DFT results

| Compound | Space group | Case | Method | Remark | Result |
|---|---|---|---|---|---|
| monoclinic BiSbTe3 | #10 | conduction electrons | r2SCAN+SOC | The undoped crystal's own electrons and holes change the coefficient by 10 μV/K or more up to 10¹⁹ per cm³ at 300 K, up to 10¹⁹ at 600 K and up to 10²⁰ at 900 K, and the second set's often at heavier doping and lower temperature too. Those values, of which some even have their sign reversed, hang on the gap, and on giving electrons and holes the same relaxation time. r2SCAN usually makes a gap too narrow. HSE06 gives these bands a gap of 0.12 eV | S (300 K, doping 1e+18 cm⁻³) -15 μV K⁻¹ |
| orthorhombic Sr2Bi3 | #52 | conduction electrons | r2SCAN+SOC | The undoped crystal's own electrons and holes change the coefficient by 10 μV/K or more up to 10²¹ per cm³ at 300 K, up to 10²¹ at 600 K and up to 10²¹ at 900 K, and the second set's often at heavier doping and lower temperature too. Those values hang on the overlap, and on giving electrons and holes the same relaxation time. r2SCAN can close a real gap. HSE06 gives these bands no gap | S (300 K, doping 1e+18 cm⁻³) -9 μV K⁻¹; S (300 K, doping 1e+19 cm⁻³) -9 μV K⁻¹ |